Calculated properties

r2SCAN predicts that a neutral platinum-site vacancy (site 4 of 4) in ZrTi2Pt9 (P4/mmm, #123) (24-atom cell) (remark: doubtful: the average over energy may be far from the value at the Fermi level itself, and can even change the other way) has a DOS within ~0.4 eV of EF of 0.512 states/eV per atom.
vdW-DF3-opt2 gives the neutral bismuth self-interstitial in TaBi6O12 (R-3, #148) (38-atom cell) a DOS within ~0.4 eV of EF of 0.119 states/eV per atom.